{"compound": "Sc4ZrRu5", "space_group": "P4/mmm", "method": "AM05", "calculated band gap [eV]": 0.0}
{"compound": "IrIn", "space_group": "C2/m", "system": "(100) surface, 12.0 Å film", "method": "DFT (LDA)", "density of states within about 0.2 eV of the Fermi level [states/eV per atom]": 0.646}
{"compound": "ZrVMn4", "space_group": "F-43m", "system": "neutral Mn vacancy, 24-atom cell, from the pure elements", "method": "DFT-PBEsol", "formation energy [eV]": 2.1}
{"compound": "VNiGa", "space_group": "P-6m2", "system": "(11-20) surface, 4.1 Å film", "method": "HSE03", "work function [eV]": 4.7}